Simulation summary

## MoRu7 (P-6m2), temperature: 600 K
DFT-r2SCAN results
cubic forces at classical thermal displacements percent of harmonic: 18
four phonon percent of heat carrying phonons scattering: 27
tunnelling percent of conductivity: 2